DFT results

Ta in the Σ = 5 (310) symmetric tilt boundary of fcc Rh, tilt axis [001], substitutional at Rh site, 1.09 solute atoms/nm²
functional: r2SCAN + Landauer transport
remark: this method missed its lab check on pure metals' clean boundaries; may not be converged
impurity-induced excess boundary resistance (resistance × area): 0.036 fΩ m²
Sharvin-corrected specific resistance: 0.560 fΩ m²
average reflection probability R: 57.0 %
specific Landauer conductance (per unit area): 1.017 ×10¹⁵ S/m²